Calculated properties

gas-phase ion-pair dissociation e⁻ + AlHI<sub>2</sub> → AlHI⁺ + I⁻ + e⁻ / PBE0-D3(BJ)//ωB97X-D3(BJ) (remark: not checked against measurements) / thermochemical threshold energy at 0 K 7.68 eV
amorphous InGaZnO4 of low density (5.53 g/cm³), O atom (of a hydroxyl; neighbours Zn at 1.94 Å (which has 4 O), Zn at 2.12 Å (4 O), In at 2.32 Å (5 O); H at 0.995 Å; 0.99 Å from the defect) at interstitial H (charge -1; as a hydroxyl; nearest metals Zn at 2.3 Å, Zn at 2.4 Å, Ga at 3.0 Å, In at 3.0 Å and Zn at 3.0 Å) / r2SCAN (remark: such values missed their lab check; a learned potential made the glass; metals trap two of the electrons, and in HSE06 such forms are almost never as stable as charge +1; includes a lasting rearrangement of the glass; the sign means little, as η is near 1) / quadrupole coupling C_Q of ¹⁷O -4.64 MHz / field-gradient asymmetry η 0.93
tetragonal (P42/nmc) HfO2 with Y on 12.5% of the cation sites and Nb on 12.5% of the cation sites, stress-free, one quasi-random Hf24Y4Nb4O64 cell / r2SCAN+rVV10 / effective coordination number of O 3.1 / mean bond length of O 2.123 Å
bare Co(0001), ordered monolayer of the phosphonic acid C8H19O3P (R-PO(OH)2 → RPO3* + H2, R = octyl), 3.81 molecules per nm², 1 per cell / BEEF-vdW on rev-vdW-DF2 geometries (remark: not checked against measurements) / reaction energy per molecule (from the uncoated surface and the gas, negative if favourable) -0.92 eV / work function of the uncoated surface 5.14 eV
Hf(MeCp)2Me(OMe) adsorbed on bare Cu2O(111), coverage 0.81 per nm², reacted: split into HfC13H17O (on O) and CH3 (on Cu), 1 Hf-C bond opened / ωB97M-V//r2SCAN+rVV10 (remark: not checked against measurements; other products may be lower) / reactive adsorption energy from the gas (negative if exothermic) -2.88 eV
hydrogen-passivated Si(100)-2×1 surface with one hydrogen atom on each dimer atom, etch step (*Si)SiH3 → *SiH + SiH2(g) (SiH2 leaving; once the site has reacted with 2 H2), periodic slab with a lateral area of 1.18 nm² / HSE06-D3(BJ)//r2SCAN+rVV10 with a ωB97M-V cluster correction (remark: r2SCAN+rVV10 missed its lab check on barriers; a lower path may exist; the products lie above the transition state; the saddle covers only part of the step) / activation barrier 1.75 eV / overall barrier (largest rise from any state to a later one, desorption included) 2.57 eV
CuAl<sub>2</sub> (I4/mcm, tetragonal), unsupported 1.84-nm-thick nanosheet with (110) faces, made, ordered fluorine adsorption at 4.9 atoms/nm² on the upper face of a slab of 17 atomic planes, each side ending in Al initially 1.35 Å from the Al plane beneath / r2SCAN (remark: this method missed its lab check on elements' work functions) / work function (mean of the top and bottom faces) 4.35 eV
tin on the gallium site with added hydrogen near the interface of a-Al<sub>2</sub>O<sub>3</sub> on a-InGaZnO<sub>4</sub>, 0.6 angstroms inside the InGaZnO<sub>4</sub> (amorphous) from interface 1 / HISS (remark: one site in one model; includes a wider rearrangement of the stack; not checked against measurements) / binding energy (positive if bound) relative to a free H atom (charge +1 before and after) 1.58 eV / binding energy (positive if bound) relative to a free H atom (Fermi level at the CBM of amorphous InGaZnO4) 2.97 eV
single molybdenum solute atom on a substitutional site 3.0 Å below the (10-10) surface of ruthenium / rev-vdW-DF2 / height of Mo above the clean surface's top atoms -2.99 Å / displacement of Mo from the lattice site 0.02 Å / distance from Mo to the nearest Ru 2.65 Å / Bader charge of Mo 0.78 e / largest displacement of a host atom 0.02 Å
β-Si<sub>3</sub>N<sub>4</sub> (P6<sub>3</sub>/m, hexagonal), Pt-for-Si substitution, charge -3, spin 1/2, about C1 symmetry, nucleus: N with 2 Si at 1.66 to 1.67 Å and 1 Pt at 2.16 Å, 2.16 Å from the atom with the most spin / DD-PBE0 on HSE06 geometries / isotropic ¹⁴N hyperfine coupling a 63.2 MHz / axial ¹⁴N hyperfine coupling b (A∥ = a + 2b) 8.61 MHz / quadrupole coupling eQVzz/h of ¹⁴N -2.50 MHz / net spin on the atom (in its Voronoi cell) 0.180 electrons
amorphous SiO2 with 4.1 OH per nm², reaction O-H* + Ru(dmbd)(CO)3 → O-Ru(CO)3(dmbd·H)* (Ru(dmbd)(CO)3 = tricarbonyl(2,3-dimethylbutadiene)ruthenium) at a full inhibitor layer of butylphosphonic acid (bound by BuPO3H2 + OH* → PC4H10O3* + H2O; 3.4 per nm²), less one molecule per cell,, 1.45 nm² cell / HSE06-D3(BJ)//r2SCAN+rVV10 (remark: not checked against measurements; an unconfirmed saddle; one patch of a glass that a learned potential made; the slab has a lower form) / transition-state energy (relative to the separated reactants) 1.22 eV / activation barrier (from the adsorbed state) 2.06 eV
a free-standing (01-11) film of 6 cation layers cut from hexagonal (P-3m1) La2O3, indexed on a 3.9 × 3.9 × 6.1 Å cell, 2×1 cell, with 5 H2O taken up on each face per 55 Å² cell / one-shot HSE06 on r2SCAN+rVV10 orbitals and geometries (remark: not checked against measurements; sensitive to the arrangement of H) / change in ionisation energy from the bare film (from the bulk band edge, mean of both faces) 0.63 eV
wurtzite-type GaN with beryllium substituted on 12.5% and tin on 12.5% of the cation sites, fully relaxed Ga<sub>36</sub>Be<sub>6</sub>Sn<sub>6</sub>N<sub>48</sub> supercell, one special quasi-random structure / r2SCAN+rVV10 / effective coordination number of N 3.9 / mean bond length of N 1.938 Å
AlN(0001) with 0.75 ML NH<sub>2</sub> + 0.25 ML NH<sub>3</sub> on the surface Al atoms, reaction N-H* + MoOCl4 → N-MoCl4(OH)*, lateral cell area: 1.00 nm² / HSE06-D3(BJ)//r2SCAN+rVV10 (remark: r2SCAN+rVV10 missed its lab check on barriers; an electron probably moves on adsorption; its electronic state is in doubt; other bonds change too; the adsorbed molecule is an ion; the polar slab has an unscreened field) / activation barrier (from the adsorbed state) 0.81 eV
MeOH adsorbed on bare wurtzite ZnO(10-10), molecularly adsorbed at 0.75 per nm² / r2SCAN+rVV10 / deformation energy of the surface 0.25 eV / deformation energy of the adsorbate 0.10 eV / interaction energy of the deformed adsorbate and surface -1.79 eV / nonlocal dispersion term of the adsorption energy -0.19 eV / zero-point energy change on adsorption 0.06 eV / highest harmonic wavenumber of the adsorbate 3107 cm-1
BaSnO<sub>3</sub> (perovskite), film orientation: (001), biaxial strain: -1%, SG: I4/mcm, axes: pseudocubic, a ≤ b / LDA (remark: the same calculation in PBEsol on the r2SCAN+rVV10 structure missed its lab check; functionals give different space groups) / optical permittivity along a 4.73 / optical permittivity along b 4.73 / optical permittivity along c 4.77
gas-phase dissociative electron attachment e⁻ + TaCl4(OMe) → TaCl3(OMe) + Cl⁻ / PBE0-D3(BJ)//ωB97X-D3(BJ) (remark: not checked against measurements) / thermochemical threshold energy at 0 K 0.39 eV
an O vacancy near the interface of amorphous Al2O3 on amorphous InGa3Zn2O8, 0.7 Å into the amorphous Al2O3 from interface 1, total charge +1, reaction: H in the O vacancy → the vacancy + H on a nearby anion / r2SCAN (remark: one path at one site in one model; not checked against measurements) / forward barrier 2.60 eV / reverse barrier 0.17 eV / reaction energy (final less initial state) 2.43 eV
gaseous GeOBr2⁻, doublet, anion of: dibromooxogermanium / ωB97X-D3(BJ) / Ge-O distance 1.668 Å / Ge-Br distance (center to ligand) 2.437 Å / Br-Ge-Br angle 101 degrees / Br-Ge-O angle 114 degrees
Cu atom inserted into amorphous La<sub>2</sub>O<sub>3</sub>, E<sub>F</sub> = E<sub>g</sub>/2 above the VBM / HSE06 on r2SCAN geometries (remark: not checked against measurements; a learned potential made the glass) / most stable charge state 1 e
wurtzite-phase Al<sub>0.67</sub>Sc<sub>0.33</sub>N(0001) layer between two palladium (111) contacts held at the same potential, single-domain film of 8 cation layers, minority cations ordered in zigzag chains, sharp interfaces, fcc Pd electrodes strained to the film lattice / RPBE on r2SCAN+rVV10 geometries (remark: the same calculation in HSE06 missed its lab check) / electron barrier (interface that the polarization points away from) 1.81 eV / electron barrier (interface that the polarization points toward) 1.56 eV / hole barrier (interface that the polarization points away from) 1.07 eV / hole barrier (interface that the polarization points toward) 1.32 eV
F⁻-mediated splitting of Si(OH)<sub>3</sub>-GeH<sub>3</sub> (SiGe model cluster) at its Si–Ge bond under aqueous conditions, 3 additional explicit water molecules, 1 M etchant, associative mechanism / ωB97M-V/SMD//B3LYP-D4 (remark: this method missed its lab check) / electronic energy of the product complex relative to the separated reactants -132.5 kJ/mol
Mo thermal ALD on a substrate of Mo(110) (pulse sequence: Mo((CH<sub>3</sub>)<sub>3</sub>CN)2Cl<sub>2</sub>, NH<sub>3</sub>), doses: 10 Pa for 2 s then 100 Pa for 10 s, with 5 s purges / a mean-field microkinetic model on optB88-vdW//rev-vdW-DF2 (worse than guessing on published processes) (remark: this model missed its lab check; the model has no sink for the precursor's carbon, so any that stays limits growth; no growth of Mo, with solid C favoured; that may be false, as this functional puts deposition too far uphill) / net Mo growth per cycle (100 °C) 0.00 atoms/nm² / net Mo growth per cycle (200 °C) 0.00 atoms/nm² / net Mo growth per cycle (300 °C) 0.00 atoms/nm²
C<sub>6</sub>H<sub>14</sub>NO<sub>3</sub>⁻ in water, singlet, protonated at alcohol O ×2; ligand, in any protonation state: triethanolamine / B3LYP-D4/C-PCM with no outer waters / O-H bond length of the most positive H 1.025 Å / zero-point energy 543.0 kJ/mol
ZrO<sub>2</sub>:Si (Pca2₁, Si on 3.12% of cation sites), stress-free, one Zr<sub>31</sub>SiO<sub>64</sub> SQS, homogeneous ferroelectric reversal, oxygen shifting across the cation planes via the Pbcm phase / r2SCAN+rVV10 / volume per cation site (at the transition state) 33.05 Å³ / theoretical band gap (at the transition state) 4.30 eV
In-Ga-Zn oxide (amorphous, 1:1:2 metal atomic ratio), O atom (bonded to 1 Ga and 2 Zn; 3.45 Å from the defect) at an O vacancy holding one H (charge +1; as H on metal; the missing O was bonded to 1 In, 1 Ga and 2 Zn; nearest metals Zn at 2.0 Å, Zn at 2.0 Å, In at 2.2 Å, Ga at 2.5 Å and Zn at 3.4 Å) / LAK on r2SCAN geometries (remark: such values missed their lab check; a learned potential made the glass) / quadrupole coupling C_Q of ¹⁷O 4.07 MHz
Cu in place of one Pd atom in the top plane of the Pd(111) surface / rev-vdW-DF2 (remark: this method missed its lab check on pure metals) / substitution energy (Cu taken from solid Cu, Pd returned to solid Pd) -0.18 eV / segregation energy (from the like site 4.5 Å deep, negative if this site is favored) 0.07 eV
bare Al(111) surface, etch step CCl4(g) → CCl3 (near the surface, with no covalent bond to it) + Cl (on 1 Al) (CCl4 breaking its C-Cl bond), lateral cell area of 1.10 nm² / rev-vdW-DF2//r2SCAN+rVV10 (remark: not checked against measurements) / adsorption energy before reaction (negative if bound) -0.37 eV
monoclinic ZrO<sub>2</sub> (P2<sub>1</sub>/c, monoclinic), Al-for-Zr substitution, M<sub>tot</sub> = 1 μ_B at q = 0, M<sub>tot</sub> = 0 μ_B at q = -1 / HSE06 (remark: the same atoms are lower as another defect; such energies were too low in their lab check) / vertical emission energy if radiative (electron capture at charge 0) 2.91 eV
pristine (010) facet of Pnma NiSi (smallest lattice constant b), N atom (bonded to O and Co, and to Si and Ni of the surface) of intact adsorbed Co(CO)3(NO), surface concentration Γ = 0.89 nm⁻² / PBEsol ΔSCF on r2SCAN+rVV10 geometries (remark: not checked against measurements; the thin slab distorts; the surface is metastable, as it has a lower form; partly dissociated, with a bond stretched by over 18%; a bond of the surface opens) / core-level N 1s binding-energy shift (relative to N bonded to O and Co in gaseous Co(CO)3(NO), after adding the adsorbate-free surface's work function) -4.98 eV
the gas-phase dissociation ZnEt(NH2) → Zn(NH2) + C2H5 / B2GP-PLYP-D3(BJ)//ωB97X-D3(BJ) (remark: not checked against measurements) / bond dissociation energy at 0 K 2.92 eV
the reaction CCHCH2CCCHCHC* → CCHCHCCCH2CC* + H* on Ir(211) / RPBE//rev-vdW-DF2 / activation barrier from the adsorbed reactant 0.39 eV